Calculations on tetragonal Co2CuAl2 (110) [I4/mmm, tetragonal] (6.0 Å thin film) with DFT-PBEsol yield a net spin moment of 0.46 μB/atom.
Calculations on monoclinic Zr2MoO6 [C2/m, monoclinic] with MS0 yield a net spin moment of 0.22 μB/atom.